Simulation summary

When TlMo6S8 [R-3] is calculated with DFT-r2SCAN (remark: the magnetic order is undecided), the net magnetic moment μ is 0.1 μB/atom.
We ran DFT-PBE on GdRhAl [Pnma] and found that its net magnetic moment μ is 0.0 μB/atom.